DFT results

RuCl4 adsorbed on Ru(0001) already carrying 15.7 Zn adatoms per square nanometre (slab cell with a surface area of 1.02 nm²) was studied in rev-vdW-DF2, where its shortest adsorbate-to-substrate Ru–Zn bond distance equals 2.53 Å, its shortest adsorbate-to-substrate Cl–Zn bond distance equals 2.48 Å and its d(Ru–Cl) in the adsorbate equals 2.40 Å.